DFT results

Compound, System, Theory, Remark, Result
polar orthorhombic (Pca21) ZrO2 with Ba on 3.12% of the cation sites and compensating vacancies on 1.56% of the O sites, "(001) film at -2% biaxial strain, one quasi-random Zr31BaO63 cell", r2SCAN+rVV10, -, Ba effective coordination number 6.9; mean bond length of barium atoms 2.586 Å; Zr effective coordination number 6.7; mean bond length of zirconium atoms 2.129 Å; O effective coordination number 3.3; mean bond length of oxygen atoms 2.128 Å
"tetragonal (P42/nmc) phase of HfO₂ doped with Ba on 3.12% of cation sites, with 1.56% of the O sites vacant for charge compensation", "clamped to the polar phase's (111) plane at +2% biaxial strain, in its own lowest orientation, one quasi-random Hf31BaO63 cell", r2SCAN+rVV10, "the tetragonal cell is distorted, and is tetragonal only on average", Ba effective coordination number 8.4; mean bond length of barium atoms 2.645 Å; Hf effective coordination number 6.7; mean bond length of hafnium atoms 2.145 Å; O effective coordination number 3.4; mean bond length of oxygen atoms 2.149 Å
monoclinic (P21/c) Hf0.5Zr0.5O2 with Ba on 3.12% of the cation sites and compensating vacancies on 1.56% of the O sites, "clamped to the polar phase's (111) plane at 0% biaxial strain, in its own lowest orientation, one quasi-random Zr16Hf15BaO63 cell", r2SCAN+rVV10, the monoclinic phase is strongly distorted, Ba effective coordination number 6.1; mean bond length of barium atoms 2.546 Å; Hf effective coordination number 6.2; mean bond length of hafnium atoms 2.112 Å; Zr effective coordination number 6.2; mean bond length of zirconium atoms 2.132 Å